{"compound": "Al₃PAsSb(010) surface", "space_group": "Imm2", "system": "film 4.1 angstroms in thickness", "method": "HSE", "VBM depth below vacuum [eV]": 5.50}
{"compound": "orthorhombic MgGeN₂(010) surface", "system": "film 6.7 angstroms in thickness", "method": "DFT-LDA", "VBM depth below vacuum [eV]": 5.74}